Calculated properties

| formula | system | functional | remark | highest harmonic LVM wavenumber of the defect in a rigid host [1/cm] | AIM charge q(Cl) of that atom [e] |
|---|---|---|---|---|---|
| single Cl-for-O substitution in a low-density model of amorphous InGaZnO₄ at 5.53 g/cm³ | charge +1, as a chloride ion, with Cl bonded to Zn at 2.50 Å, Zn at 2.53 Å, In at 2.61 Å, In at 2.63 Å | r2SCAN | a learned potential made the glass | 262 | -0.66 |